Simulation summary

According to r²SCAN+U and HSE06, Mg2Co3O8 (space group P6_3mc, hexagonal) (remark: signs depend on the cell's orientation) has a piezoelectric coefficient d15 of 4.2 pC/N, a piezoelectric coefficient d31 of 0.8 pC/N and a piezoelectric coefficient d33 of -1.3 pC/N.